{"compound": "Fe2PaVO8", "space_group": "No. 119", "method": "HSE06", "calculated Eg (direct) [eV]": 1.93, "calculated band gap with SOC [eV]": 1.69}
{"compound": "K2CeScSe4", "space_group": "No. 10", "method": "HSE06", "calculated Eg (direct) [eV]": 2.54}